{"compound": "C11b MoSi₂", "system": "Si vacancy defect (Vac_{Si})", "method": "r²SCAN", "remark": "not checked against measurements", "minimum principal component of the elastic dipole tensor (positive = expansive) [eV]": -10.8, "intermediate principal elastic dipole component (sign convention: positive = expansive) [eV]": -10.8, "elastic dipole tensor, max. principal value (> 0 for expansion) [eV]": 12.1}